* cubic Ti4Co7Ge6 in Im-3m, #229: PBEsol density of states within about 0.4 eV of the Fermi level 0.767 states/eV per atom
* rhombohedral Ag3Cu3Al in R3m, #160, substitutional Pd impurity at the Ag site (site 3 of 3), 1 out of 12: r2SCAN+SOC density of states within about 0.4 eV of the Fermi level 0.273 states/eV per atom
* trigonal AuSnAs in P3m1, #156, substitutional Bi impurity at the Sn site, 1 out of 9: r2SCAN+D3(BJ)-ATM density of states within about 0.4 eV of the Fermi level 0.461 states/eV per atom
* tetragonal U4Ir4GaSn in P4/m, #83: r2SCAN density of states within about 0.4 eV of the Fermi level 1.258 states/eV per atom, spin polarisation near the Fermi level 48.07 %, largest spin moment on one atom 1.739 μB
* tetragonal MoNi2Si2 in P4/mbm, #127: HISS density of states within about 0.4 eV of the Fermi level 0.103 states/eV per atom
* cubic Sc2IrAl in Fm-3m, #225: vdW-DF density of states within about 0.4 eV of the Fermi level 0.435 states/eV per atom
* hcp In in P63/mmc, #194: vdW-DF-cx density of states within about 0.4 eV of the Fermi level 0.469 states/eV per atom
* YPd7 in Fm-3m, neutral H interstitial, 32-atom cell: optPBE-vdW (remark: doubtful) density of states within about 0.4 eV of the Fermi level 1.023 states/eV per atom